DFT results

RPBE//rev-vdW-DF2 run on the reaction CH3OH* → CH3* + OH* on Rh(111) precovered with 1.9 (MeCp) per nm², 1.57 nm² cell (remark: not checked against measurements) finished: ΔE_rxn (species adsorbed separately) = 0.03 eV
rev-vdW-DF2 on r²SCAN+rVV10 geometries run on amorphous phase of Na2Si2O5, reaction Si-O + HF → Si-F + H-O of one molecule with one Si-O bond, at one 1.58 Å bond picked for a low product, with the attacked Si bonded to 4 O, and the leaving O to 1 Si and 3 Na at angles of 98°, 104° and 114° to the bond (remark: the same calculation in r2SCAN+rVV10 missed its lab check on reaction energies; a learned potential made the glass; other bonds change too; the search is unsure in glasses with a metal; the molecule splits at another bond first; the attacked bond doesn't fully break) finished: reaction energy relative to the gas-phase molecule and the pristine glass (negative = exothermic) = -1.30 eV
RPBE//rev-vdW-DF2 run on decomposition of SiH2Cl2* to SiH2Cl* + Cl* over silicon-terminated tetragonal WSi2(112) with preadsorbed oxygen (12.9 atoms/nm²), slab cell with a surface area of 1.24 nm² (remark: not checked against measurements; the surface itself rearranges; may include a further rebuilding of the surface) finished: ΔE_rxn (species adsorbed separately) = -0.06 eV
optB88-vdW//rev-vdW-DF2 run on Langmuir–Hinshelwood step Al(CH3)3F* + MoF5* → Al(CH3)2F* + Mo(CH3)F5* on Mo(111) (remark: this method puts whole depositions too far uphill) finished: ΔE_rxn (species adsorbed separately) = -0.58 eV
rev-vdW-DF2 run on H-transfer step from adsorbed CH2CCH to the Ir(100) surface, CH2CCH* → CHCCH* + H* (remark: not checked against measurements) finished: ΔE_rxn (species adsorbed separately) = 0.34 eV
RPBE//rev-vdW-DF2 run on Cp–SiI3 bond breaking, cyclo[CH(SiI3)CHCHCHCH]* → (Cp)* + SiI3*, on Ni/Si-terminated NiSi (010) (lattice parameters b < a < c) (remark: not checked against measurements; an adsorbate has partly split) finished: ΔE_rxn (species adsorbed separately) = -0.59 eV
r²SCAN+rVV10//rev-vdW-DF2 run on the reaction PF3* → PF2* + F* on Mo/Si-terminated tetragonal MoSi2(110) (remark: not checked against measurements) finished: ΔE_rxn (species adsorbed separately) = 0.36 eV
optB88-vdW//rev-vdW-DF2 run on reaction Pt(CH3)3(Cp)* + H* → Pt(CH3)2(Cp)* + CH4* on Pt(111) (remark: this method puts whole depositions too far uphill; an adsorbate's ring lies on the surface, and has nearly left its metal) finished: ΔE_rxn (species adsorbed separately) = -2.14 eV
RPBE//rev-vdW-DF2 run on reaction Hf(NH3)Cp2Cl2* → Hf(NH2)Cp2Cl2* + H* on Hf/N-terminated HfN(100) (remark: this method puts whole depositions too far uphill; an adsorbate's ring lies on the surface, and has nearly left its metal) finished: ΔE_rxn (species adsorbed separately) = -1.62 eV
r²SCAN+rVV10//rev-vdW-DF2 run on AlI* → Al* + I* on Al-terminated NiAl(100) (remark: this method puts whole depositions too far uphill) finished: ΔE_rxn (species adsorbed separately) = -0.55 eV
optB88-vdW//rev-vdW-DF2 run on reaction Al(CH3CH(CH2)CH3)Cl* → Al(CH3CH(CH2)CH3)* + Cl* on Al/Cu-terminated θ-CuAl2(101) (remark: this method puts whole depositions too far uphill) finished: ΔE_rxn (species adsorbed separately) = 0.13 eV
HSE06-D3(BJ)//r²SCAN+rVV10 with a ωB97M-V cluster correction run on β-Si3N4(0001) with 6.0 Cl and 6.0 NH per nm², etch step (*N)2(*NH)SiCl + H2O(g) → (*N)2SiCl(OH)···*NH2 (H2O adding across the Si-N back bond (to *NH)), 1.50 nm² cell (remark: not checked against measurements; other bonds change too; the product isn't quite the equation's) finished: E(product) − E(separated reactants) = 0.12 eV
RPBE//rev-vdW-DF2 run on P(CH3)3(ads) → P(CH3)2(ads) + CH3(ads) on η2-phase CuAl(001), Al/Cu-terminated, Miller indices referred to axes b < c < a (remark: not checked against measurements) finished: ΔE_rxn (species adsorbed separately) = -0.58 eV
r²SCAN+rVV10//rev-vdW-DF2 run on reaction Zr(Cp)* → Zr* + (Cp)* on Al-terminated D023-ZrAl3(110) (remark: this method puts whole depositions too far uphill) finished: ΔE_rxn (species adsorbed separately) = 2.06 eV
RPBE//r²SCAN+rVV10 run on amorphous SiO2 with 4.1 OH per nm², reaction O-H* + O-NbF4* → (O)2NbF3* + HF (later ligand exchange; following O-H* + NbF5 → O-NbF4* + HF; the grafted Nb is bonded to one O and one OH of the surface), 1.45 nm² cell (remark: not checked against measurements; one patch of a glass that a learned potential made) finished: reaction energy with products at infinite separation = 0.96 eV, ΔE_r at the best site identified, products at infinite separation = 1.14 eV, reaction energy to the adsorbed products, before desorption = 0.99 eV, energy required to desorb the gaseous product = -0.03 eV
r²SCAN+rVV10 run on Si0.5Ge0.5(100)-(2×1) with its dimer atoms each bearing one F, etch step (*Ge)(*GeF)(*Si)SiF + F(g) → (*Ge)(*GeF)SiF2 + *Si• (F• breaking the Si-Si back bond), initial first coordination shell of one Si: F, Si, Ge and Ge at 1.59, 2.36, 2.39 and 2.47 Å respectively, in-plane cell area 1.22 nm² (remark: not checked against measurements; its electronic state is in doubt; one random arrangement of the alloy) finished: minimum ΔE_rxn over the sites sampled (separated reactants → product) = -3.79 eV